DFT results

orthorhombic Co3TeCl4 (No. 24) by r2SCAN+U -> volume 34 Å³/atom